First-principles data

With r2SCAN meta-GGA, we obtain for MnAu4Al in C2/m an avg. Bader charge (Mn) of 1.06 e, an avg. Bader charge (Au) of -0.75 e and an avg. Bader charge (Al) of 1.94 e. With r2SCAN meta-GGA, we obtain for cubic GaIrPdZr in F-43m an avg. Bader charge (Zr) of 1.77 e, an avg. Bader charge (Ir) of -1.49 e, an avg. Bader charge (Pd) of -0.68 e and an avg. Bader charge (Ga) of 0.40 e. With r2SCAN meta-GGA, we obtain for orthorhombic FeIrMn2P2 in Pmc21 an avg. Bader charge (Mn) of 0.93 e, an avg. Bader charge (Fe) of 0.23 e, an avg. Bader charge (Ir) of -0.76 e and an avg. Bader charge (P) of -0.66 e. With r2SCAN meta-GGA, we obtain for monoclinic Cu2MnPd6 in C2/m an avg. Bader charge (Mn) of 0.96 e, an avg. Bader charge (Pd) of -0.25 e and an avg. Bader charge (Cu) of 0.26 e. With r2SCAN meta-GGA, we obtain for rhombohedral MnS8Sc3Tl3 in R-3m an avg. Bader charge (Tl) of 0.65 e, an avg. Bader charge (Mn) of 1.38 e, an avg. Bader charge (Sc) of 1.87 e and an avg. Bader charge (S) of -1.12 e. With r2SCAN meta-GGA, we obtain for monoclinic AuY5 in C2/m an avg. Bader charge (Au) of -2.38 e. With r²SCAN+rVV10, we obtain for cubic BiLa3N in Pm-3m an avg. Bader charge (La) of 1.22 e, an avg. Bader charge (Bi) of -1.81 e and an avg. Bader charge (N) of -1.86 e. Calculations on orthorhombic AuO6Pd3 in Cmmm with r2SCAN meta-GGA yield an avg. Bader charge (Pd) of 1.28 e, an avg. Bader charge (Au) of 1.11 e and an avg. Bader charge (O) of -0.83 e.